Simulation summary

1. single Ir adatom at a B-type step on Ir(111) with Ti in every other edge site: transition-state theory on PBEsol with r2SCAN+rVV10's prefactor (remark: the same calculation in r2SCAN+rVV10 missed its lab check on barriers; the adatom is metastable, as it's lower once it enters or rearranges the surface; the added element's arrangement is assumed; the prefactor is assumed, and may be tenfold off; only a scale, as the barrier is under 3 kT) per-path rate constant for interlayer exchange down the step at 400 °C 1.3e+11 s⁻¹
2. one adsorbed titanium atom at a step with a triangular microfacet (B type) on the (111) surface of palladium: transition-state theory on PBEsol (remark: the same calculation in r2SCAN+rVV10 missed its lab check on barriers; the adatom is metastable, as it's lower once it enters or rearranges the surface; the program warned about an electronic state; the prefactor is assumed, and may be tenfold off; only a scale, as the barrier is under 3 kT) per-path rate constant for interlayer exchange down the step at 400 °C 3.4e+11 s⁻¹